Computed values

At the r2SCAN + SOC level, copper(I) hexafluoroarsenate [C2/m, #12] shows a spin-splitting energy ΔE (VB) of 0.00 meV, a VB spin-splitting coefficient α of 0.00 eV Å, a spin-splitting energy ΔE (CB) of 0.00 meV and a spin-splitting parameter α of the conduction band of 0.00 eV Å.
At the r2SCAN + SOC level, cristobalite-He II (HeSiO₂) shows a spin-splitting energy ΔE (VB) of 0.00 meV, a VB spin-splitting coefficient α of 0.00 eV Å, a spin-splitting energy ΔE (CB) of 0.00 meV and a spin-splitting parameter α of the conduction band of 0.00 eV Å.
According to r2SCAN + SOC, AgAl5S8 [F-43m] has a spin-splitting energy ΔE (VB) of 14 meV and a spin-splitting energy ΔE (CB) of 0.00 meV.
According to r2SCAN + SOC, C₁₂H₇FO₃ [P1̄, #2] has a spin-splitting energy ΔE (VB) of 0.00 meV, a VB spin-splitting coefficient α of 0.00 eV Å, a spin-splitting energy ΔE (CB) of 0.00 meV and a spin-splitting parameter α of the conduction band of 0.00 eV Å.
At the r2SCAN + SOC level, C24H10Br2F8N4 [P-1] shows a spin-splitting energy ΔE (VB) of 0.00 meV, a VB spin-splitting coefficient α of 0.00 eV Å, a spin-splitting energy ΔE (CB) of 0.00 meV and a spin-splitting parameter α of the conduction band of 0.00 eV Å.
At the r2SCAN + SOC level, Rb₂NaInSb₂ [Ibam, #72] shows a spin-splitting energy ΔE (VB) of 0.00 meV, a VB spin-splitting coefficient α of 0.00 eV Å, a spin-splitting energy ΔE (CB) of 0.00 meV and a spin-splitting parameter α of the conduction band of 0.00 eV Å.
At the r2SCAN + SOC level, BaH2P2O6·2H2O [C2221] shows a spin-splitting energy ΔE (VB) of 0.00 meV and a spin-splitting energy ΔE (CB) of 0.00 meV.
According to r2SCAN + SOC, AgGa₂O₂(AsO₄) [C2/c, #15] has a spin-splitting energy ΔE (VB) of 0.00 meV, a VB spin-splitting coefficient α of 0.00 eV Å, a spin-splitting energy ΔE (CB) of 0.00 meV and a spin-splitting parameter α of the conduction band of 0.00 eV Å.
At the r2SCAN + SOC level, caesium tetramolybdate [P1̄, #2] shows a spin-splitting energy ΔE (VB) of 0.00 meV, a VB spin-splitting coefficient α of 0.00 eV Å, a spin-splitting energy ΔE (CB) of 0.00 meV and a spin-splitting parameter α of the conduction band of 0.00 eV Å.
According to r2SCAN + SOC, Tl2CaBr4 [Pbam] has a spin-splitting energy ΔE (VB) of 0.00 meV, a VB spin-splitting coefficient α of 0.00 eV Å, a spin-splitting energy ΔE (CB) of 0.00 meV and a spin-splitting parameter α of the conduction band of 0.00 eV Å.
According to r2SCAN + SOC, AgAsS₃ [Pnma, #62] has a spin-splitting energy ΔE (VB) of 0.00 meV, a VB spin-splitting coefficient α of 0.00 eV Å, a spin-splitting energy ΔE (CB) of 0.00 meV and a spin-splitting parameter α of the conduction band of 0.00 eV Å.
According to r2SCAN + SOC, C₁₁H₁₂N₄O [P1̄, #2] has a spin-splitting energy ΔE (VB) of 0.00 meV, a VB spin-splitting coefficient α of 0.00 eV Å, a spin-splitting energy ΔE (CB) of 0.00 meV and a spin-splitting parameter α of the conduction band of 0.00 eV Å.